Simulation summary

iodide of Millon's base (Hg2NI) | LDA (remark: doubtful: it includes the strain energy of another functional's geometry) | formation energy 0.07 eV per atom
CaLaRu4Ge4 (P4/mmm) | HSE06 | theoretical band gap 0.00 eV
In3Au2Pt6Pd (No. 156) | PBEsol+DMFT | largest lasting moment of a d shell in the paramagnet 0.016 μB | largest instantaneous moment of a d shell 0.748 μB | mass enhancement of the quasiparticles 1.008
Li3NbO4 (lithium orthoniobate) (No. 121), constrained to the Li3VO4 lattice | DD-r2SCANH | theoretical smallest direct gap 8.588 eV
CaIn2O4 (calcium indate) (No. 227) | BEEF-vdW | Poisson's ratio (Hill average) 0.351 | longitudinal speed of sound in a polycrystal 5.609 km/s | transverse speed of sound in a polycrystal 2.687 km/s | elastic Debye temperature 365.1 K
YNa2KCl6 (No. 146) | PBEsol (remark: doubtful) | mean electron effective mass 4.88 electron masses
C22H24O4 (No. 2) | rVV10 (remark: doubtful: the cell isn't fully relaxed) | mean electron effective mass 3.16 electron masses
Na2IrF6 (P-31m) | PBEsol | density of states within about 0.2 eV of the Fermi level 0.838 states/eV per atom | spin polarisation near the Fermi level -98.04 % | largest spin moment on one atom 0.553 μB
CrMn2GeS6 (No. 146) | PBEsol | lattice constant a 5.876 Å | lattice constant c 15.68 Å | density 4.536 g/cm³ | mean distance to the nearest neighbour 2.273 Å | shortest distance from Ge to its first shell of neighbours 2.391 Å | longest distance from Ge to its first shell of neighbours 2.469 Å
Ti2GeN (No. 194), +4.5% [0001]/[1-100] shear strain | PBEsol | density of states within about 0.2 eV of the Fermi level 0.517 states/eV per atom | energy relative to the unstrained cell 10.38 meV/atom | shear stress 5.982 GPa
Ba2CPNIBr (No. 6) | HLE17 (remark: doubtful) | hole mass (harmonic mean over directions) 2.347 m_e
LaGe (lanthanum monogermanide) (No. 216) | PET-MAD-S 1.6 (machine-learned potential) | energy relative to the Cmcm structure 808.7 meV/atom